r²SCAN predicts that an O atom (bonded to 2 Ga; 1.71 Å from the defect) at interstitial H (charge +1; as a hydroxyl; nearest metals Ga at 2.3 Å, Ga at 2.3 Å, Ga at 2.5 Å, Ga at 3.3 Å and Ga at 3.3 Å) in amorphous Ga-Zn oxide (Ga:Zn = 5:1) (remark: not checked against measurements; a learned potential made the glass; without the cell's charged background, about 0.2 eV higher per unit of positive charge; with the core hole its sign may differ) has an initial-state O 1s binding-energy shift (relative to its element's mean in the defect-free film) of -0.25 eV and an initial-state O 1s binding-energy shift (relative to the same atom without the defect) of 0.33 eV.